Fe3CoB2 in Fmm2, Mn substituting for Fe (next to 4 B, 3 Co and 8 Fe), under +1.6% of biaxial strain in the (010) plane ({110} on the underlying tetragonal axes), 16.7% Mn by RPBE → electronic DOS in a window of about ±0.4 eV centered on the Fermi energy 0.787 states/eV per atom, spin polarization ratio near the Fermi energy -3.64 %, total spin magnetic moment of the cell 11.97 μB, largest on-site spin moment 1.899 μB
WMoP3As in Cm by DFT-LDA → electronic DOS in a window of about ±0.4 eV centered on the Fermi energy 0.191 states/eV per atom
Y3Au4 in R-3, no. 148, neutral Y-site vacancy, cell size N_atoms = 28 by r2SCAN meta-GGA → electronic DOS in a window of about ±0.4 eV centered on the Fermi energy 0.656 states/eV per atom
SnPtSSe3 in P3m1 by PBE+rVV10L → electronic DOS in a window of about ±0.4 eV centered on the Fermi energy 0.196 states/eV per atom
Ti2P in P31m, no. 157 by GGA-PBE (remark: doubtful) → electronic DOS in a window of about ±0.4 eV centered on the Fermi energy 0.737 states/eV per atom
Sn2S2SeTe in P3m1, neutral Se-on-S antisite (site 1 of 4), 36-atom cell by DFT-LDA → electronic DOS in a window of about ±0.4 eV centered on the Fermi energy 0.269 states/eV per atom
NbSSe in P-6m2, no. 187, neutral S self-interstitial, cell size N_atoms = 36 by PBE+D3(BJ) → electronic DOS in a window of about ±0.4 eV centered on the Fermi energy 0.529 states/eV per atom
TiAl2 in Cmmm, no. 65, Ta substitutional on Ti, 1 of 12 replaced by GGA-PBEsol → electronic DOS in a window of about ±0.4 eV centered on the Fermi energy 0.468 states/eV per atom
ordered In0.5Ga0.5P in R-3m, no. 166, Ge substitutional on P, 1 of 14 replaced by GGA-PBEsol → electronic DOS in a window of about ±0.4 eV centered on the Fermi energy 0.324 states/eV per atom
Ti6C5N in P-3m1, no. 164 by GGA-PBE → electronic DOS in a window of about ±0.4 eV centered on the Fermi energy 0.209 states/eV per atom
Cu4Zn in P-6m2, Fe substituting for Cu (site 4 of 5), 12.5% Fe by GGA-PBEsol (remark: doubtful) → electronic DOS in a window of about ±0.4 eV centered on the Fermi energy 0.425 states/eV per atom, total spin magnetic moment of the cell 2.599 μB, largest on-site spin moment 2.539 μB
ordered Sn0.3Si0.7 in R3m, no. 160 by r2SCAN meta-GGA → electronic DOS in a window of about ±0.4 eV centered on the Fermi energy 0.051 states/eV per atom
WMo2ReSe8 in Pmm2, no. 25, neutral Se-site vacancy (next to 1 Mo and 2 W), cell size N_atoms = 24 by GFN1-xTB (tight binding) (remark: doubtful: it relaxed to a cell whose proportions differ from the given one's by over 8%) → electronic DOS in a window of about ±0.4 eV centered on the Fermi energy 0.419 states/eV per atom
Ga4AlN4P in R3m, no. 160, neutral Ga-site vacancy (site 1 of 4), cell size N_atoms = 30 by GGA-PBEsol → electronic DOS in a window of about ±0.4 eV centered on the Fermi energy 0.074 states/eV per atom
Cu2GaBi in P-6m2, Ge substituting for Bi, 1 in 8 by AM05 (remark: doubtful) → electronic DOS in a window of about ±0.4 eV centered on the Fermi energy 0.297 states/eV per atom
TaTi3Si3Ge in Pmm2, Nb substituting for Ti (site 1 of 3), 1 in 12 by r2SCAN meta-GGA → electronic DOS in a window of about ±0.4 eV centered on the Fermi energy 0.514 states/eV per atom